Relaxed structures from a DFT study of Cu on Ga's site at the Ga core of the 30° Shockley partial in GaP (F-43m)

They can include metastable forms and reference structures, such as a clean host or a free molecule. Learned potentials proposed many of the starting structures, and made any amorphous part.

The defect in the dipole's cell (CuGa287P288, charge -2), relaxed in r2SCAN:
576
Lattice="20.6184 -18.908 0.9328 19.5518 18.908 -0.8187 0 0 15.4207" pbc="T T T"
P 12.014 9.05 -0.341
Ga 27.62 9.827 -0.277
P 16.535 5.896 -0.173
Ga 25.442 6.669 -0.199
P 18.74 9.033 -0.155
P 25.41 9.03 -0.203
Ga 14.257 9.832 -0.222
Ga 20.967 9.814 -0.151
P 14.283 12.192 -0.196
P 21.073 2.738 -0.067
Ga 16.602 3.54 -0.109
Ga 23.295 3.522 -0.091
P 23.224 5.885 -0.146
Ga 18.768 6.673 -0.143
P 20.969 12.175 -0.117
Ga 16.52 12.972 -0.125
Ga 23.188 12.96 -0.145
P 23.212 15.321 -0.072
Ga 21.189 0.377 0.047
P 16.588 15.332 -0.041
Ga 18.825 16.131 -0.017
P 12.47 -0.44 0.141
Ga 14.628 0.397 0.053
Ga 12.492 -2.807 0.277
Ga 25.868 -2.77 0.296
P 28.175 -6.651 0.399
Ga 10.316 -6.06 0.45
Ga 30.413 -5.76 0.475
P 10.345 -3.744 0.456
P 30.378 -3.418 0.467
P 8.069 -6.737 0.57
Ga 5.862 -2.786 0.688
Ga 32.62 -2.724 0.821
P 5.908 -0.407 0.824
Ga 3.758 0.428 0.929
P 39.64 -0.408 1.06
Ga 37.428 0.387 1.12
P 32.849 -0.367 1.231
P 4.058 2.776 1.155
Ga 6.327 3.554 1.219
P 6.385 5.913 1.318
Ga 33.156 3.596 1.441
P 33.199 5.951 1.476
Ga 8.639 6.682 1.499
P 9.215 -0.6 1.617
P 10.987 2.702 1.626
P 30.953 2.881 1.604
Ga 28.758 6.725 1.609
P 28.742 9.075 1.63
Ga 10.893 9.89 1.558
Ga 13.216 3.536 1.734
P 13.163 5.895 1.66
P 26.557 5.903 1.72
Ga 15.402 6.682 1.74
P 15.386 9.042 1.719
Ga 24.301 9.81 1.735
P 17.726 2.745 1.841
P 24.41 2.74 1.837
Ga 19.954 3.526 1.85
Ga 26.623 3.534 1.773
P 19.886 5.886 1.792
Ga 22.112 6.667 1.782
P 22.08 9.028 1.772
Ga 17.62 9.823 1.77
P 17.635 12.183 1.804
P 24.294 12.17 1.765
Ga 19.863 12.969 1.821
P 28.892 -0.495 1.867
Ga 24.555 0.372 1.933
P 19.918 15.331 1.902
Ga 22.141 16.131 1.884
P 15.65 -0.4 2.034
P 22.328 -0.407 1.972
Ga 11.305 0.38 1.995
Ga 17.865 0.389 1.991
P 18.006 -16.148 2.121
Ga 20.225 -15.347 2.089
P 20.232 -3.544 2.106
Ga 15.779 -2.759 2.133
Ga 22.466 -2.768 2.108
P 20.292 -12.986 2.164
Ga 15.859 -12.185 2.221
Ga 22.522 -12.196 2.174
P 15.866 -9.826 2.245
P 22.546 -9.837 2.201
Ga 18.086 -9.044 2.202
Ga 24.782 -9.04 2.244
P 18.065 -6.686 2.187
P 24.779 -6.69 2.217
Ga 20.292 -5.902 2.171
P 13.571 -3.56 2.222
P 27.069 -3.495 2.205
Ga 30.877 0.602 2.21
Ga 13.611 -5.921 2.263
Ga 27.008 -5.82 2.286
Ga 9.19 -2.889 2.308
Cu 29.229 -2.737 2.289
P 29.281 -9.852 2.391
Ga 11.417 -9.077 2.371
P 11.403 -6.725 2.399
P 31.524 -6.651 2.443
Ga 6.956 -5.96 2.511
P 6.974 -3.607 2.561
Ga 7.216 0.397 2.631
Ga 33.769 -5.897 2.651
P 33.818 -3.541 2.734
Ga 36.074 -2.784 2.825
P 2.732 -0.406 2.862
Ga 0.53 0.402 2.918
P 36.325 -0.422 3.027
Ga 34.116 0.343 3.122
P 7.499 2.715 3.133
P 34.241 2.744 3.326
Ga 32.092 6.715 3.423
Ga 9.779 3.456 3.477
Ga 29.877 3.682 3.54
P 9.775 5.843 3.458
P 29.856 6.014 3.537
P 12.014 9.049 3.512
Ga 12.014 6.675 3.561
Ga 14.255 9.836 3.634
Ga 27.632 9.832 3.576
P 14.352 2.743 3.703
P 27.721 2.75 3.692
Ga 16.592 3.529 3.749
P 16.53 5.889 3.682
P 23.231 5.887 3.707
Ga 18.764 6.671 3.713
Ga 25.449 6.678 3.654
P 18.742 9.032 3.698
P 25.416 9.04 3.652
Ga 20.97 9.817 3.704
P 14.275 12.2 3.66
P 20.98 12.18 3.736
Ga 16.513 12.973 3.734
Ga 23.203 12.97 3.709
Ga 27.829 0.34 3.756
P 21.079 2.741 3.785
Ga 23.299 3.523 3.758
P 16.57 15.333 3.819
P 23.257 15.336 3.779
Ga 18.804 16.129 3.841
P 19.006 -0.403 3.911
P 25.615 -0.418 3.896
Ga 14.476 0.393 3.932
Ga 21.22 0.38 3.889
P 21.331 -16.138 4.011
Ga 23.567 -15.336 4.022
Ga 19.118 -2.761 4.025
Ga 25.841 -2.785 4.035
P 12.231 -0.415 4.039
Ga 16.891 -15.357 4.065
P 16.957 -12.988 4.133
P 23.641 -12.977 4.105
Ga 19.177 -12.198 4.099
P 19.196 -9.835 4.127
Ga 21.425 -9.047 4.124
P 21.409 -6.689 4.108
Ga 16.953 -5.907 4.116
Ga 23.645 -5.902 4.123
P 16.9 -3.549 4.057
P 23.583 -3.547 4.062
Ga 12.44 -2.769 4.137
Ga 25.883 -12.186 4.168
P 25.92 -9.824 4.184
Ga 14.756 -9.053 4.184
P 14.737 -6.697 4.175
P 28.182 -6.645 4.229
P 30.428 -3.423 4.173
P 12.544 -9.846 4.267
Ga 28.164 -9.01 4.288
Ga 10.26 -5.902 4.315
Ga 30.426 -5.768 4.342
P 10.221 -3.509 4.327
P 8.061 -6.719 4.425
Ga 5.935 -2.788 4.536
P 6.188 -0.42 4.632
Ga 32.664 -2.775 4.684
Ga 30.994 0.605 4.695
Ga 3.939 0.4 4.751
P 39.575 -0.408 4.931
Ga 37.367 0.391 4.998
P 4.089 2.762 5
P 33.044 -0.435 5.071
Ga 6.346 3.54 5.058
P 6.395 5.904 5.161
Ga 33.175 3.598 5.273
P 33.204 5.951 5.332
Ga 8.644 6.677 5.346
P 30.983 2.858 5.418
Ga 10.899 9.872 5.418
P 10.943 2.676 5.505
P 13.151 5.877 5.518
Ga 28.753 6.731 5.487
P 28.74 9.079 5.494
Ga 13.195 3.511 5.598
Ga 26.613 3.537 5.603
P 19.888 5.886 5.646
P 26.553 5.905 5.578
Ga 15.395 6.671 5.594
Ga 22.114 6.665 5.634
P 15.383 9.033 5.57
P 22.079 9.026 5.627
Ga 17.62 9.817 5.623
Ga 24.299 9.806 5.591
P 24.289 12.164 5.625
P 29.054 -0.357 5.704
P 17.732 2.745 5.693
P 24.402 2.74 5.693
Ga 19.958 3.526 5.702
P 17.639 12.178 5.654
Ga 19.867 12.968 5.671
P 19.924 15.331 5.745
Ga 22.148 16.137 5.723
P 15.673 -0.405 5.83
P 22.306 -0.408 5.843
Ga 17.881 0.389 5.812
Ga 24.521 0.373 5.802
Ga 20.216 -15.344 5.947
P 17.993 -16.145 5.979
P 20.29 -12.982 6.02
Ga 22.52 -12.186 6.03
P 18.064 -6.686 6.048
Ga 20.29 -5.904 6.029
P 13.575 -3.566 6.044
P 20.227 -3.545 5.971
P 27.004 -3.512 6.034
Ga 15.781 -2.763 5.972
Ga 22.457 -2.767 5.964
Ga 29.269 -2.702 6.036
Ga 11.176 0.369 6.045
Ga 15.862 -12.185 6.075
P 15.866 -9.826 6.105
P 22.551 -9.826 6.056
Ga 18.087 -9.045 6.06
Ga 24.791 -9.035 6.098
P 24.79 -6.675 6.069
Ga 13.616 -5.926 6.103
Ga 27.039 -5.87 6.128
P 29.283 -9.856 6.241
Ga 11.417 -9.081 6.193
P 11.406 -6.73 6.191
P 31.536 -6.669 6.303
Ga 6.95 -5.971 6.378
Ga 9.158 -2.884 6.376
Ga 33.778 -5.906 6.523
P 6.951 -3.623 6.455
P 33.832 -3.546 6.617
Ga 36.08 -2.772 6.696
P 2.763 -0.399 6.65
Ga 0.555 0.403 6.723
Ga 7.083 0.413 6.684
P 36.262 -0.405 6.925
Ga 34.038 0.407 7.034
P 7.461 2.741 7.01
P 9.156 -0.592 7.062
P 34.23 2.778 7.19
Ga 9.756 3.473 7.346
P 9.766 5.852 7.317
Ga 32.085 6.72 7.277
Ga 29.893 3.58 7.374
P 29.87 5.945 7.383
Ga 12.013 6.67 7.419
P 12.019 9.042 7.37
Ga 27.62 9.827 7.433
P 27.709 2.764 7.536
P 16.536 5.895 7.536
Ga 25.442 6.669 7.512
P 25.409 9.03 7.51
Ga 14.262 9.825 7.49
P 14.291 12.187 7.516
Ga 27.895 0.402 7.598
P 14.375 2.741 7.556
P 21.073 2.739 7.644
Ga 16.602 3.539 7.6
Ga 23.295 3.521 7.615
P 23.224 5.884 7.565
Ga 18.768 6.673 7.567
P 18.741 9.032 7.554
Ga 20.968 9.814 7.559
P 20.97 12.175 7.592
Ga 16.528 12.97 7.586
Ga 23.188 12.96 7.565
P 23.212 15.321 7.637
P 25.671 -0.397 7.726
P 16.597 15.331 7.669
Ga 18.832 16.131 7.694
P 18.968 -0.401 7.774
Ga 14.629 0.397 7.763
Ga 21.189 0.378 7.754
P 21.338 -16.138 7.856
Ga 16.894 -15.352 7.926
Ga 23.576 -15.339 7.865
P 16.883 -3.544 7.916
P 23.604 -3.541 7.911
Ga 19.103 -2.759 7.884
Ga 25.849 -2.754 7.926
P 12.472 -0.441 7.852
P 16.958 -12.985 7.99
P 23.644 -12.979 7.951
Ga 19.179 -12.195 7.957
Ga 25.889 -12.199 8.016
P 19.201 -9.833 7.983
P 25.919 -9.833 8.038
Ga 14.745 -9.052 8.04
Ga 21.43 -9.044 7.981
P 14.721 -6.691 8.033
P 21.418 -6.685 7.962
Ga 16.942 -5.904 7.973
Ga 23.656 -5.899 7.981
Ga 12.493 -2.807 7.988
P 12.524 -9.828 8.122
Ga 28.165 -9.036 8.144
P 28.174 -6.664 8.096
P 30.429 -3.451 8.104
Ga 10.314 -6.059 8.161
Ga 30.42 -5.83 8.192
P 10.345 -3.743 8.167
P 8.068 -6.737 8.281
Ga 5.862 -2.788 8.397
Ga 32.69 -2.717 8.539
P 5.906 -0.41 8.533
Ga 3.757 0.428 8.638
P 39.642 -0.407 8.77
Ga 37.431 0.391 8.826
P 32.867 -0.363 8.94
P 4.058 2.776 8.865
Ga 6.327 3.55 8.928
P 6.385 5.91 9.028
Ga 33.16 3.592 9.15
P 33.197 5.947 9.186
Ga 8.641 6.672 9.21
P 9.214 -0.6 9.326
P 10.986 2.699 9.336
P 30.949 2.878 9.316
Ga 28.758 6.722 9.318
P 28.741 9.073 9.341
Ga 10.899 9.865 9.272
Ga 13.216 3.53 9.444
P 13.165 5.888 9.37
P 26.559 5.896 9.431
P 15.389 9.037 9.43
Ga 24.3 9.812 9.445
P 24.408 2.74 9.548
Ga 26.622 3.527 9.482
P 19.886 5.886 9.503
Ga 15.403 6.677 9.45
Ga 22.111 6.667 9.493
P 22.08 9.028 9.483
Ga 17.623 9.82 9.48
P 17.641 12.181 9.515
P 24.294 12.171 9.475
Ga 19.868 12.969 9.532
P 28.884 -0.398 9.591
Ga 24.549 0.376 9.647
P 17.725 2.746 9.552
Ga 19.953 3.526 9.56
P 19.923 15.331 9.612
Ga 22.145 16.132 9.594
P 15.651 -0.4 9.744
P 22.328 -0.406 9.684
Ga 11.305 0.376 9.706
Ga 17.866 0.39 9.702
P 18.008 -16.145 9.83
Ga 20.228 -15.345 9.799
P 20.238 -3.543 9.818
Ga 15.777 -2.759 9.844
Ga 22.471 -2.764 9.821
P 20.295 -12.983 9.874
Ga 15.859 -12.187 9.931
Ga 22.525 -12.193 9.884
P 22.551 -9.832 9.912
Ga 18.087 -9.045 9.913
P 18.067 -6.686 9.897
P 24.782 -6.685 9.929
Ga 20.294 -5.902 9.881
P 13.57 -3.561 9.933
P 26.979 -3.533 9.912
P 15.866 -9.828 9.955
Ga 24.79 -9.044 9.955
Ga 13.61 -5.923 9.973
Ga 27.026 -5.891 10
Ga 9.189 -2.887 10.018
Ga 29.222 -2.718 9.958
Ga 30.937 0.617 9.96
P 29.281 -9.86 10.103
Ga 11.416 -9.079 10.081
P 11.402 -6.726 10.108
P 31.537 -6.669 10.159
Ga 6.955 -5.959 10.221
P 6.974 -3.606 10.272
Ga 7.213 0.396 10.34
Ga 33.787 -5.911 10.366
P 33.842 -3.551 10.452
Ga 36.101 -2.783 10.538
P 2.733 -0.406 10.571
Ga 0.531 0.403 10.628
P 36.337 -0.421 10.739
Ga 34.136 0.352 10.838
P 7.498 2.714 10.844
P 34.245 2.748 11.036
Ga 32.093 6.714 11.135
Ga 9.779 3.452 11.189
P 9.775 5.839 11.171
P 29.855 6.013 11.247
P 12.019 9.038 11.224
Ga 29.884 3.684 11.258
Ga 12.016 6.666 11.272
Ga 14.259 9.829 11.345
Ga 27.631 9.833 11.285
P 14.351 2.741 11.415
P 27.725 2.748 11.406
P 16.53 5.887 11.394
P 23.23 5.887 11.417
Ga 18.764 6.67 11.424
Ga 25.448 6.679 11.363
P 18.742 9.031 11.41
P 25.415 9.04 11.361
Ga 20.97 9.817 11.415
P 14.281 12.193 11.374
P 20.981 12.18 11.448
Ga 16.52 12.97 11.444
Ga 23.203 12.971 11.42
P 21.077 2.741 11.496
Ga 16.591 3.528 11.46
Ga 23.297 3.522 11.472
P 16.582 15.331 11.532
P 23.258 15.337 11.491
P 19.006 -0.403 11.621
P 25.608 -0.411 11.618
Ga 14.476 0.392 11.642
Ga 21.219 0.381 11.604
Ga 27.814 0.354 11.551
Ga 18.814 16.129 11.551
P 21.331 -16.137 11.721
Ga 23.568 -15.336 11.732
Ga 19.118 -2.761 11.736
Ga 16.897 -15.354 11.776
P 16.959 -12.986 11.843
P 23.64 -12.977 11.815
Ga 19.18 -12.196 11.81
P 19.198 -9.833 11.838
Ga 21.428 -9.045 11.837
P 21.413 -6.686 11.818
Ga 16.953 -5.907 11.826
Ga 23.651 -5.904 11.846
P 16.901 -3.549 11.766
P 23.596 -3.547 11.774
Ga 12.439 -2.771 11.848
Ga 25.841 -2.763 11.825
P 12.23 -0.417 11.75
Ga 25.883 -12.189 11.879
P 25.918 -9.826 11.898
Ga 14.756 -9.054 11.894
P 14.736 -6.698 11.885
P 12.544 -9.848 11.977
Ga 28.165 -9.032 12.005
P 28.175 -6.66 11.958
Ga 10.259 -5.902 12.024
P 10.22 -3.509 12.037
P 30.438 -3.442 11.961
P 8.059 -6.718 12.135
Ga 30.424 -5.826 12.054
Ga 5.935 -2.786 12.248
P 6.188 -0.419 12.343
Ga 32.725 -2.747 12.39
Ga 30.995 0.608 12.447
Ga 3.939 0.4 12.46
P 39.579 -0.409 12.642
Ga 37.372 0.393 12.715
P 4.089 2.763 12.71
P 33.057 -0.419 12.786
Ga 6.345 3.54 12.769
P 6.394 5.904 12.872
Ga 33.18 3.598 12.99
P 33.205 5.952 13.043
P 30.985 2.865 13.137
Ga 8.644 6.676 13.059
Ga 10.898 9.873 13.122
P 10.943 2.675 13.217
P 13.151 5.876 13.231
Ga 28.752 6.734 13.198
P 28.739 9.081 13.202
Ga 13.195 3.51 13.31
Ga 26.611 3.538 13.323
P 26.553 5.906 13.284
Ga 15.394 6.67 13.305
Ga 22.113 6.665 13.345
P 15.384 9.032 13.283
P 22.079 9.026 13.338
Ga 17.62 9.817 13.334
Ga 24.299 9.806 13.301
P 24.288 12.164 13.336
P 17.731 2.745 13.403
P 24.401 2.739 13.405
Ga 19.958 3.526 13.414
P 19.888 5.886 13.357
P 17.639 12.178 13.367
Ga 19.867 12.968 13.382
Ga 22.149 16.137 13.435
P 15.672 -0.405 13.54
P 29.062 -0.352 13.455
Ga 17.88 0.389 13.523
Ga 24.522 0.373 13.545
P 19.925 15.331 13.458
P 22.306 -0.409 13.555
P 17.995 -16.144 13.691
Ga 20.218 -15.343 13.658
P 20.29 -12.981 13.731
Ga 22.521 -12.185 13.742
Ga 20.29 -5.903 13.741
P 20.231 -3.545 13.677
Ga 15.78 -2.764 13.682
Ga 22.463 -2.767 13.687
Ga 15.864 -12.184 13.787
P 15.867 -9.826 13.815
P 22.551 -9.825 13.768
Ga 18.087 -9.044 13.771
Ga 24.791 -9.033 13.815
P 18.064 -6.685 13.757
P 24.791 -6.673 13.788
Ga 13.616 -5.926 13.813
P 13.574 -3.566 13.754
P 27.013 -3.506 13.782
Ga 11.173 0.368 13.755
Ga 11.417 -9.081 13.903
P 11.406 -6.73 13.899
Ga 27.039 -5.866 13.868
Ga 29.287 -2.699 13.869
P 29.282 -9.857 13.958
P 31.531 -6.669 14.017
Ga 6.949 -5.971 14.088
Ga 9.156 -2.886 14.087
Ga 33.774 -5.902 14.227
P 6.949 -3.622 14.167
P 33.828 -3.545 14.332
Ga 36.078 -2.775 14.401
P 2.765 -0.399 14.361
Ga 0.557 0.403 14.436
Ga 7.082 0.418 14.395
P 36.264 -0.407 14.635
P 7.46 2.745 14.721
P 9.154 -0.594 14.773
Ga 34.042 0.402 14.773
P 34.233 2.777 14.904
P 9.766 5.854 15.028
Ga 32.086 6.723 14.989
Ga 9.756 3.475 15.058
Ga 29.889 3.589 15.097
P 29.871 5.953 15.092
Ga 12.01 6.678 15.129
P 27.706 2.775 15.246
P 14.374 2.742 15.267
P 25.684 -0.404 15.444
Ga 27.918 0.415 15.394
P 18.967 -0.401 15.484
P 21.339 -16.139 15.567
Ga 16.894 -15.352 15.639
Ga 23.576 -15.339 15.576
P 16.883 -3.543 15.624
P 23.606 -3.538 15.622
Ga 19.104 -2.76 15.592
P 16.958 -12.985 15.701
P 23.643 -12.979 15.662
Ga 19.179 -12.196 15.668
Ga 25.888 -12.196 15.727
P 19.2 -9.833 15.693
Ga 21.428 -9.044 15.693
P 14.722 -6.69 15.743
P 21.415 -6.686 15.672
Ga 16.942 -5.904 15.683
Ga 23.651 -5.895 15.703
P 12.525 -9.825 15.832
P 25.919 -9.831 15.751
Ga 14.746 -9.05 15.75
Ga 28.162 -9.016 15.858
